{"compound": "2H-MoS2", "space_group": "P63/mmc", "system": "Cl dopant on a S site complexed with a N dopant on a S site, 2H polytype, at the measured lattice, charge -1, Cs symmetry, local vibrational mode: the 2nd highest of 4", "method": "DFT (r2SCAN)", "harmonic vibrational frequency [cm⁻¹]": 580, "ν̃_harm (¹⁴N → ¹⁵N at the defect's N) [cm⁻¹]": 562}
{"compound": "α-quartz GeO2", "space_group": "P3121", "system": "interstitial H", "method": "hybrid DFT (HSE06)", "remark": "the host's gap may be too narrow; not checked against measurements", "charge-state transition level (+/−) under the CBM [eV]": 0.53}
{"compound": "bixbyite In2O3", "space_group": "Ia-3", "system": "Rh dopant on an In site, In sublattice position coordinated by 6 O atoms, mean separation 2.18 Å, total spin magnetization 1 μB (charge state +1), 0 μB (charge state 0)", "method": "r2SCAN + one-dimensional multiphonon theory with HSE06 coupling", "remark": "other routes probably dominate; such values missed their lab check badly, and real capture can be far faster", "direct multiphonon electron capture cross-section at 300 K, charge state +1 [cm²]": 6.7e-16}
{"compound": "alpha-Al2O3", "space_group": "R-3c", "system": "Ga dopant on an Al site complexed with a N dopant on an O site, charge +3, C1 symmetry, atom: the defect's N, with 2 O and 3 Al as neighbours", "method": "DFT (r2SCAN)", "largest wavenumber from the one-atom partial Hessian (rest of the lattice frozen) [cm⁻¹]": 755, "middle principal Einstein frequency of the atom with the rest of the lattice held fixed [cm⁻¹]": 615, "ν̃_E (softest axis, all other atoms fixed) [cm⁻¹]": 586}
{"compound": "Fe_6 on TiN(111):O, with O in all sites of the next N layer", "system": "lowest total energy among the structures sampled, no cluster-surface reaction", "method": "RPBE", "remark": "the same calculation in r2SCAN+rVV10 missed its lab check; a larger cell may hold a lower, longer shape; an idealized termination", "energy to remove one atom from the cluster as an isolated adatom [eV]": 1.06}
{"compound": "Ti5Si3", "space_group": "P63/mcm", "system": "Cl trapped at a vacancy of Si, Cl next to 9 Ti and 2 Si", "method": "PBEsol on rescaled r2SCAN geometries", "remark": "not checked against measurements", "interstitial Cl–vacancy binding energy without zero-point correction (positive = attractive) [eV]": 0.91, "E_b(Cl–vacancy) for interstitial Cl (positive = bound, incl. r²SCAN ZPE) [eV]": 0.92}
{"compound": "Al3Ni2", "space_group": "P-3m1", "system": "interstitial F atom, lowest-energy F interstitial, CN = 2 Al, off-lattice displacement of host Ni", "method": "DFT (r2SCAN)", "remark": "rough, from a coarse k-mesh", "V_rel [Å³]": 5.9}
{"compound": "amorphous HfO2 with 6.7 OH per 100 Å², then with 3.3 OH per 100 Å² replaced by Cl", "system": "recoil ejection of HfCl2 from the surface, outward normal recoil on the HfCl2 moiety as a whole, bridging ligands shared with neighbours included, surface coordination 5 Hf-O/2 Cl-Hf, Hf 3.39 Å down from the highest atom, 1.19 nm² surface cell, 0 K", "method": "r2SCAN molecular dynamics", "remark": "not checked against measurements; a learned potential made the glass", "residual outward E_trans of escaped HfCl2(OH)2 (est., E_recoil = 20.24 eV) [eV]": 1.22, "residual outward E_trans of escaped HfCl2(OH)2 (est., E_recoil = 22.77 eV) [eV]": 2.87, "residual outward E_trans of escaped HfCl2(OH)2 (est., E_recoil = 28.97 eV) [eV]": 7.78}
{"compound": "perovskite-type BaZrO3 in which indium replaces 1 of the zirconium atoms and fluorine replaces 1 of the oxygen atoms in 8 formula units", "system": "most favorable arrangement found, cell and ions relaxed, space group Pm, pseudo-cubic axes with a ≤ b ≤ c, monodomain fixed-strain response at 0 K", "method": "r2SCAN+rVV10 with PBEsol's Born charges and ε∞", "remark": "this method missed its lab check; the cell is polar, so this may be a frozen ferroelectric's response; its symmetry isn't settled", "orientationally averaged static dielectric constant": 40.4, "total (electronic + ionic) dielectric constant along a": 38.6, "static permittivity ε_b": 38.3, "zero-frequency relative permittivity for E ∥ c": 44.4}
{"compound": "reaction Ru(cymene)(chd)* → Ru(chd)* + cymene* on Ru(10-15) precovered with 5.9 O per nm²", "system": "1.69 nm² cell, chd: 1,3-cyclohexadiene, cymene: p-cymene", "method": "harmonic transition-state theory on r2SCAN+rVV10//rev-vdW-DF2", "remark": "the same calculation in rev-vdW-DF2 missed its lab check on clean surfaces' barriers; the layer rearranges into a higher form than its reference, and a lower one may exist; an adsorbate's ring lies on the surface, and has nearly left its metal; an adsorbed state may be short-lived; it may split as it lands; the barrier may be far too high, as the path may not begin at the reactant's lowest pose; the search may have missed a lower arrangement of the layer; the path may rise further; only an estimate, as no saddle converged; may be too fast, as any rise to the separated fragments isn't counted", "log10(k_f/s⁻¹) at 200 °C": 3.7, "log10(k_f/s⁻¹) at 300 °C": 5.4, "log10(k_f/s⁻¹) at 400 °C": 6.6}
{"compound": "dangling bond on a Ge atom bonded to three Ge, with added NH2, near the interface of GeO2 on Ge(001)", "system": "0.8 Å from interface 1 on the Ge side", "method": "hybrid DFT (HSE06)", "remark": "one site in one model; the site was built around H, so may be tight; a lower structure may be missing; not checked against measurements", "ΔE_pass vs. N2 and H2 molecules, Fermi level at the Ge midgap (exothermic < 0) [eV]": -0.90, "E(products) − E(reactants) for passivation by NH3 yielding 1/2 H2, with ε_F at germanium midgap [eV]": 0.21}
{"compound": "β-Si3N4(0001) with 6.0 NH2 and 6.0 NH per nm²", "system": "band of the N-H stretch of weakly hydrogen-bonded NH bonded to two Si (one mode per cell) at the reacting site after the step N-H* + MoCl5 → N-MoCl4* + HCl, 1.5 nm² cell", "method": "r2SCAN+rVV10", "remark": "such values missed their lab check in r2SCAN+rVV10; other bonds also changed, which the equation doesn't show; the product may have lower forms; rough for a hydrogen-bonded group", "ν_anh (Morse estimate) [cm⁻¹]": 3312}